1. Y3NiPd2Al3 (space group P-6): r2SCAN density 5.915 g/cm³, mean distance to the nearest neighbour 2.730 Å, lattice constant a 7.240 Å, lattice constant c 3.829 Å, mean distance from Ni to its 6 nearest neighbours 2.815 Å, mean distance from Pd to its 6 nearest neighbours 2.740 Å
2. Mg2SnGeN4 (space group Pc): PBEsol mean distance from Ge to its 4 nearest neighbours 1.873 Å